Computed values

crystal  symmetry  method  avg. distance from H to its 3 NNs [angstrom]
Mg3CdH5F3  #38  PBEsol  1.971